1. m-HfO2, v_{Hf}, charge -1, spin 1/2, about C1 symmetry, nucleus: O with 2 Hf at 1.91 to 1.96 Å, 2.55 Å from the atom with the most spin: HSE (remark: the state is in doubt) spin-up minus spin-down p occupation in the atom's PAW sphere 0.019 electrons
2. alpha-quartz SiO2, Tc_{Si}, charge +2, spin 1/2, about C2 symmetry, nucleus: O with 1 Si at 1.73 Å and 1 Tc at 1.75 Å, 1.75 Å from the atom with the most spin, mean of 2 alike: HSE spin-up minus spin-down p occupation in the atom's PAW sphere 0.041 electrons
3. beta-Ga2O3 in C2/m, Ni on Ga's site, charge -1, spin 1, on the Ga site with 6 O at a mean 2.00 Å, about Cs symmetry, nucleus: O with 3 Ga at 1.84 to 2.03 Å and 1 Ni at 2.13 Å, 2.13 Å from the atom with the most spin, mean of 2 alike: HSE spin-up minus spin-down p occupation in the atom's PAW sphere 0.029 electrons
4. wurtzite GaN in P63mc, Al on Ga's site next to interstitial N, charge +2, spin 1/2, about C1 symmetry, nucleus: N with 1 N at 1.18 Å and 1 Al at 1.91 Å, part of the defect and with the most spin: HSE spin-up minus spin-down p occupation in the atom's PAW sphere 0.363 electrons
5. sinoite (Si2N2O), Sb_{Si}, charge 0, spin 1/2, about C1 symmetry, nucleus: N with 2 Si at 1.71 to 1.72 Å and 1 Sb at 1.99 Å, 1.99 Å from the atom with the most spin: HSE spin-up minus spin-down p occupation in the atom's PAW sphere 0.038 electrons
6. α-Al2O3, Sn_{Al}, charge 0, spin 1/2, about C3 symmetry, nucleus: O with 4 Al at 1.86 to 2.01 Å, 3.2 Å from the atom with the most spin, mean of 3 alike: HSE (remark: this charge is never the stable one) spin-up minus spin-down p occupation in the atom's PAW sphere 0.003 electrons
7. monoclinic ZrO2, C_{O}-v_{O} associate, charge -1, spin 1/2, on the O site with 4 Zr at a mean 2.21 Å and the O site with 3 Zr at a mean 2.09 Å, about C1 symmetry, nucleus: O with 3 Zr at 2.04 to 2.16 Å, 3.79 Å from the atom with the most spin: HSE spin-up minus spin-down p occupation in the atom's PAW sphere 0.006 electrons
8. h-BN, v_{B}-H_{i} associate, at the measured lattice, charge 0, spin 1, about C2v symmetry, nucleus: N with 1 H at 1.02 Å and 2 B at 1.42 Å, 2.76 Å from the atom with the most spin: HSE spin-up minus spin-down p occupation in the atom's PAW sphere 0.057 electrons
9. ZnGaInO4 in P2/m, monoclinic, Al_{Zn}-N_{O} associate, Ga and Zn ordered in rows, charge +1, spin 1/2, on the O site with 2 Ga and 2 Zn at a mean 2.03 Å, about Cs symmetry, nucleus: N with 1 Al at 1.91 Å and 2 Ga at 1.96 to 1.97 Å, part of the defect and with the most spin: HSE spin-up minus spin-down p occupation in the atom's PAW sphere 0.550 electrons
10. rutile GeO2, v_{Ge}, charge 0, spin 1, about Cs symmetry, nucleus: O with 1 O at 1.23 Å and 2 Ge at 2.13 to 2.17 Å, 1.23 Å from the atom with the most spin: HSE (remark: a lower, rearranged state exists; the state is in doubt; the ground state is unsure) spin-up minus spin-down p occupation in the atom's PAW sphere 0.383 electrons
11. AlN, N_{i}, charge -2, spin 1/2, about Cs symmetry, nucleus: N with 4 Al at 1.82 to 1.97 Å, 2.46 Å from the atom with the most spin: HSE (remark: this charge is never the stable one) spin-up minus spin-down p occupation in the atom's PAW sphere 0.037 electrons
12. hafnon (HfSiO4), v_{O}, charge -3, spin 1/2, about Cs symmetry, nucleus: O with 1 Si at 1.62 Å and 2 Hf at 2.16 to 2.17 Å, 3.69 Å from the atom with the most spin, mean of 2 alike: HSE (remark: the state is in doubt) spin-up minus spin-down p occupation in the atom's PAW sphere 0.010 electrons
13. wurtzite ZnO in P63mc, Cu on Zn's site next to a vacancy of Zn, charge -2, spin 1/2, about Cs symmetry, nucleus: O with 1 Cu at 1.92 Å and 3 Zn at 1.94 to 1.98 Å, 1.92 Å from the atom with the most spin: HSE spin-up minus spin-down p occupation in the atom's PAW sphere 0.030 electrons
14. c-In2O3, Cu_{In}, charge -1, spin 1/2, on the In site with 6 O at a mean 2.19 Å, about C2 symmetry, nucleus: O with 3 In at 2.13 to 2.18 Å and 1 Cu at 2.17 Å, 2.17 Å from the atom with the most spin, mean of 2 alike: HSE spin-up minus spin-down p occupation in the atom's PAW sphere 0.041 electrons
15. ZrHfO4 in Pc, monoclinic, Cu_{Hf}, polar orthorhombic phase, Hf and Zr in alternate (001) planes, charge +1, spin 2, about C1 symmetry, nucleus: O with 1 Cu at 1.94 Å and 2 Zr at 2.04 to 2.16 Å, 1.94 Å from the atom with the most spin: HSE (remark: this charge is never the stable one; a lower, rearranged state exists) spin-up minus spin-down p occupation in the atom's PAW sphere 0.222 electrons
16. β-Si3N4, Ge_{Si}-H_{i} associate, charge 0, spin 1/2, about Cs symmetry, nucleus: N with 2 Si at 1.72 Å and 1 Ge at 1.85 Å, 1.85 Å from the atom with the most spin: HSE (remark: this charge is never the stable one) spin-up minus spin-down p occupation in the atom's PAW sphere 0.098 electrons